First-principles data

According to r2SCAN meta-GGA, In$_2$Ga$_2$As$_3$Sb [No. 8] has an a of 14.17 Å, a cell length b of 4.242 Å, a unit cell dimension c of 7.363 Å, a mass per unit volume of 5.454 g/cc, an average nearest-neighbor distance of 2.555 Å and a β (conventional cell) of 99.97 degrees.

According to DFT (PBEsol), Ru$_4$FeGa$_5$ [No. 123] has an a of 2.979 Å, a unit cell dimension c of 14.73 Å, a mass per unit volume of 10.28 g/cc, an average nearest-neighbor distance of 2.561 Å and a smallest interatomic separation of 2.522 Å.

According to r2SCAN meta-GGA, a mercury-on-aluminum substitution (HgAl) in Nb$_4$AlC$_2$P [No. 187] (1/4 substitution) has an a of 3.226 Å, a unit cell dimension c of 12.72 Å, a mean distance between the dopant and its 12 nearest neighbours of 3.085 Å and a change in cell volume per atom of 1.110 %.

According to r2SCAN meta-GGA, Nb$_2$IrRh [No. 123] has an a of 4.040 Å and a unit cell dimension c of 3.857 Å.